{"compound": "AlIr", "space_group": "Pm-3m", "system": "Mg randomly substituted for Al, 6.1 per 100 lattice sites, or 12% of the Al sites", "method": "LDA on PBEsol geometries", "density of states at the Fermi level [states/(eV atom)]": 0.13}
{"compound": "wurtzite GaN", "system": "Li at the Ga position (Li_{Ga}), charge -2, C3v symmetry, local vibrational mode: the 7th highest of 7, in a phonon gap", "method": "DFT-r2SCAN", "share of the mode's kinetic energy (on the defect's Li)": 0.36, "share of the mode's kinetic energy (on an N 2.03 Å from the defect's Li)": 0.20, "share of the mode's kinetic energy (on a nearby Ga, the higher in share of 2 such)": 0.07, "share of the mode's kinetic energy (on a nearby Ga, the lower in share of 2 such)": 0.06, "share of the mode's kinetic energy (on an N 2.02 Å from the defect's Li, the highest in share of 3 such)": 0.04, "share of the mode's kinetic energy (on an N 2.02 Å from the defect's Li, the 2nd highest in share of 3 such)": 0.04}
{"compound": "amorphous oxide with a metal composition of In:Ga:Zn = 1:3:6", "system": "O atom (neighbours Zn at 1.89 Å (which has 4 O), Zn at 1.91 Å (4 O), Ga at 2.15 Å (4 O), In at 2.44 Å (4 O); 3.12 Å from the defect) at an O vacancy holding one H (charge -1; as H on metal; the missing O was bonded to 1 In, 1 Ga and 2 Zn; nearest metals Zn at 1.9 Å, Zn at 2.0 Å, Ga at 2.0 Å, In at 2.2 Å and Zn at 2.8 Å)", "method": "DFT-r2SCAN", "remark": "not checked against measurements; a learned potential made the glass; it may ionize in a larger cell; metals trap two of the electrons, and in HSE06 such forms are almost never as stable as charge +1; without the cell's charged background, about 0.2 eV higher per unit of positive charge; with the core hole its sign may differ", "initial-state O 1s binding-energy shift (relative to its element's mean in the defect-free film) [eV]": -0.87, "initial-state O 1s binding-energy shift (relative to the same atom without the defect) [eV]": -0.53}
{"compound": "rutile (O2Ti)", "system": "Rh at the Ti position (Rh_{Ti}), charge +2, spin 3/2, about C2 symmetry, nucleus: O with 3 Ti at 1.94 to 1.99 Å, 3.44 Å from the atom with the most spin, mean of 2 alike", "method": "PBEsol on HSE06 geometries", "remark": "the ground state is unsure", "isotropic ¹⁷O hyperfine coupling a [MHz]": -1.17, "axial ¹⁷O hyperfine coupling b (A∥ = a + 2b) [MHz]": -2.39, "net spin on the atom (in its Voronoi cell) [electrons]": 0.047}